First-principles data

Calculations on Ti₃Al₂B₄N₃ in P3̄m1 with DFT-PBE yield a compression modulus of 252 GPa.
Calculations on GdMg₂Pd in Cmcm with DFT-PBE yield a compression modulus of 57 GPa.
Calculations on La₂Ir₅B₄ in Fmmm with DFT (r2SCAN) yield a compression modulus of 218 GPa.
Calculations on Re2Ni2Os in Ama2 with DFT (r2SCAN) yield a compression modulus of 340 GPa.
With r2SCAN+rVV10, we obtain for La(CN₂)I in P2₁/m a compression modulus of 25 GPa.
Calculations on CoGa₃ in P4₂/mnm with DFT (r2SCAN) yield a compression modulus of 113 GPa.
With r2SCAN+rVV10, we obtain for GaOF in Pmmn a compression modulus of 81 GPa.
With DFT (r2SCAN), we obtain for VCuAl in Imma a compression modulus of 161 GPa.